Computed values

When an isolated sheet of Bi2GeTe4 in R-3m, #166 (1-layer) is calculated with r²SCAN+rVV10, the cleavage energy is 0.30 J/m².

We ran MACE-MPA-0+D3(BJ) (machine-learned potential) on an isolated sheet of β-indium(II) selenide in P6_3/mmc, #194 (3L) and found that its cleavage energy is 0.29 J/m².

We ran PBE+D3(BJ) on an isolated sheet of O4Sn3Zn in Pmm2, #25 (3L) and found that its cleavage energy is 0.46 J/m².

When a sheet of PbGeCTe in R3m (2 layers) is calculated with rev-vdW-DF2, the cleavage energy is 0.53 J/m².